First-principles data

Formula  Method  Remark  log₁₀ of the second-order rate constant (cm³ molecule⁻¹ s⁻¹) in the infinite-pressure limit at 100 °C  log₁₀ of the second-order rate constant (cm³ molecule⁻¹ s⁻¹) in the infinite-pressure limit at 200 °C  log₁₀ of the second-order rate constant (cm³ molecule⁻¹ s⁻¹) in the infinite-pressure limit at 300 °C  log₁₀ of the second-order rate constant (cm³ molecule⁻¹ s⁻¹) in the infinite-pressure limit at 400 °C
gas-phase formation of TaH$_{4}$Cl and SiH$_{3}$Cl from TaH$_{3}$Cl$_{2}$ and SiH$_{4}$ via ligand exchange  transition-state theory with Eckart tunneling on PW6B95-D3(BJ)//ωB97X-D3(BJ)  not checked against measurements  -25.7  -22.3  -20.6  -19.6
gas-phase protolysis Pt(MeCp)(CH3)3 + (CH3)3CNH2 → Pt((CH3)3CNH)(MeCp)(CH3)2 + CH4  transition-state theory with Eckart tunneling on PBE0-D3(BJ)//ωB97X-D3(BJ)  the same calculation in ωB97M-V missed its lab check on rates  -40.0  -35.1  -31.8  -29.4
gas-phase reaction SiBr$_{4}$ + PH$_{3}$ → PH$_{2}$SiBr$_{3}$ + HBr  transition-state theory with Eckart tunneling on ωB97M-V//ωB97X-D3(BJ)  this method missed its lab check on rates  -35.1  -30.5  -27.5  -25.3
gas-phase formation of SiCl(CH$_{3}$)$_{3}$ and Al(CH$_{3}$)$_{2}$Cl from SiCl$_{2}$(CH$_{3}$)$_{2}$ and Al(CH$_{3}$)$_{3}$ via ligand exchange  transition-state theory with Eckart tunneling on PW6B95-D3(BJ)//ωB97X-D3(BJ)  not checked against measurements  -27.3  -24.8  -23.2  -22.0
gas-phase protolysis WHCp2(OH) + H2O → WCp2(OH)2 + H2  transition-state theory with Eckart tunneling on PW6B95-D3(BJ)//ωB97X-D3(BJ)  the same calculation in ωB97M-V missed its lab check on rates  -40.0  -34.3  -30.5  -27.8
the gas-phase protolysis Si(CH3)(OH)3 + H2O → Si(OH)4 + CH4  transition-state theory with Eckart tunneling on PBE0-D3(BJ)//ωB97X-D3(BJ)  the same calculation in ωB97M-V missed its lab check on rates  -35.7  -31.4  -28.6  -26.5
gas-phase formation of WH$_{3}$Br$_{2}$ and SiH$_{3}$Br from WH$_{2}$Br$_{3}$ and SiH$_{4}$ via ligand exchange  transition-state theory with Eckart tunneling on PW6B95-D3(BJ)//ωB97X-D3(BJ)  not checked against measurements; strong spin-orbit coupling is left out  -22.1  -20.4  -19.2  -18.4
gas-phase silylation TaH3Cp2 + Si2H6 → TaH2(SiH3)Cp2 + SiH4  transition-state theory with Eckart tunneling on r²SCAN-D4//ωB97X-D3(BJ)  not checked against measurements  -39.7  -34.4  -30.9  -28.5
gas-phase reaction MoH$_{2}$(O)Cl$_{2}$ + H$_{2}$ → MoH$_{3}$(O)Cl + HCl  transition-state theory with Eckart tunneling on r²SCAN-D4//ωB97X-D3(BJ) (ωB97X-V for some structures)  the same calculation in ωB97M-V missed its lab check on rates  -28.8  -25.3  -23.0  -21.4
the gas-phase protolysis SiH(CH3)(OH)2 + H2O → SiH(OH)3 + CH4  transition-state theory with Eckart tunneling on r²SCAN-D4//ωB97X-D3(BJ)  the same calculation in ωB97M-V missed its lab check on rates  -33.4  -29.5  -27.0  -25.1
gas-phase silylation Ti(N(CH3)2)2Cl2 + Si2H6 → Ti(N(CH3)2)2(SiH3)Cl + SiH3Cl  transition-state theory with Eckart tunneling on PBE0-D3(BJ)//ωB97X-D3(BJ)  not checked against measurements  -38.3  -33.6  -30.5  -28.3
the gas-phase ligand exchange SiF2(CH2CH3)2 + Zn(C2H5)2 → SiF(CH2CH3)3 + Zn(C2H5)F  transition-state theory with Eckart tunneling on PBE0-D3(BJ)//ωB97X-D3(BJ)  not checked against measurements  -32.1  -28.9  -26.7  -25.1